{"compound": "InMoN2", "space_group": "P3m1, trigonal", "method": "r2SCAN meta-GGA", "V/N [A^3/atom]": 13.1}
{"compound": "InGa2P3", "space_group": "Cmc21", "method": "r2SCAN+rVV10", "shear modulus [GPa]": 47, "E [GPa]": 120}